Computed values

Compound	Case	Theory	Remark	Result
iron sitting on aluminum or gallium sites where the Al0.5Ga0.5As layer meets the underlying GaAs(001)	areal density 1.56 × 10¹⁴ cm⁻²	r2SCAN	-	energy relative to the main interface site (in place of Al, in the interior of Al0.5Ga0.5As) 0.03 eV; energy relative to the main interface site (in place of Ga, in the interior of Al0.5Ga0.5As) 0.01 eV
AlAs(111)B/AlP(111)A stack, lattice match 4	-	r²SCAN+rVV10	not checked against measurements	valence offset (film less substrate) 0.65 eV; conduction offset (film less substrate) 0.44 eV
Se in place of Si at the interface of ScSi(010) on Si(001)	1.69×10¹⁴ per cm²	r2SCAN	the Fermi level reaches a band edge; a lone dopant may differ; an idealized interface; this method failed its lab check	electron barrier 0.00 eV; hole barrier 0.78 eV
In0.4375Ga0.5625P/In0.1875Ga0.8125P0.8125Sb0.1875 on GaAs(001)	-	HSE06 + spin-orbit coupling	-	electron barrier from the first layer into the second 0.100 eV; hole barrier from the first layer into the second -0.371 eV; theoretical first layer's gap 1.955 eV; theoretical second layer's gap 1.684 eV
NbIr on GaN(000-1)	-	r2SCAN	-	interface energy 0.98 J/m²
OsSb2(101)/Ag2GeS3(100) stack	-	r²SCAN+rVV10 with HSE06 band edges	-	valence offset (film less substrate) 1.05 eV; conduction offset (film less substrate) 0.31 eV
amorphous Mg2Ta2O7 on 4H-SiC	-	r2SCAN	a learned potential made the glass	insulator density 5.993 g/cm³; insulator's optical permittivity 3.487
ZrSi2/Si(110) contact, with Mg segregated at the interface	-	r²SCAN with HSE06 band edges	this method failed its lab check	electron barrier 0.40 eV; hole barrier 0.72 eV
TaO2(110)/Cs2Se3(110) junction	-	r²SCAN+rVV10	this method failed a lab check: work of separation	work of separation 0.86 J/m²
largely disordered CrHf in contact with HfSiO4, with 4.5 interfacial O atoms per nm²	-	r2SCAN	a learned potential made the glass; this method failed its lab check	effective work function 4.091 eV
MgGeP2(110)/Si3Ge(112) [diamond structure (110)] stack	-	HSE06	not checked against measurements	valence offset (film less substrate) -0.97 eV; conduction offset (film less substrate) 0.27 eV
Sc2O2S(0001)/K2S(111) junction	-	r²SCAN+rVV10	-	work of separation 0.32 J/m²; shortest distance across 2.47 Å; interface dipole 1.77 eV
Pbcn BiVO4(010) on P21/c La2SiO5(100)	-	r²SCAN+rVV10 with HSE06 band edges	-	valence offset (film less substrate) -0.27 eV; conduction offset (film less substrate) -2.96 eV
Si0.75Ge0.125Sn0.125/Sn0.03125Ge0.96875 heterostructure, coherently strained to (001)-oriented Ge	-	HSE06 + spin-orbit coupling	-	electron barrier from the first layer into the second 0.350 eV; hole barrier from the first layer into the second -0.420 eV; theoretical first layer's gap 0.684 eV; theoretical second layer's gap 0.614 eV
Ir(001)/bixbyite-structured Y2O3(110) interface	-	r²SCAN+rVV10	this method failed a lab check: a work of adhesion's change between two substrates	work of separation 2.06 J/m²; work of adhesion (at most twice the metal's surface energy) 2.06 J/m²; contact angle 115 degrees
Al0.625In0.375P/Ge heterostructure, coherently strained to (110)-oriented MgS	-	HSE06 + spin-orbit coupling	-	hole barrier from the first layer into the second -1.394 eV; theoretical first layer's gap 2.195 eV; theoretical second layer's gap 0.713 eV